Calculated properties

BiSb3Se2Te4, ultrathin sheet / PBEsol+D3(BJ) (remark: doubtful: it includes the strain energy of another functional's geometry) / mixing enthalpy ΔH_mix with respect to BiSb3Te6 and BiSb3Se6 in the same 2D structure: 4.481 meV/atom
BiSb3Se4Te2, ultrathin sheet / GGA-PBE (remark: doubtful: it includes the strain energy of another functional's geometry) / mixing enthalpy ΔH_mix with respect to BiSb3Te6 and BiSb3Se6 in the same 2D structure: 15.17 meV/atom